Simulation summary

Crystal; Symmetry; Functional; Mean free path of electrons at 300 K in r2SCAN [nm]
orthorhombic MgNi₃B₂; #66; phonons alone in r2SCAN, at 300 K; 8.6
tetragonal Cu₃SiS₄; #121; phonons alone in r2SCAN, at 300 K; 3.9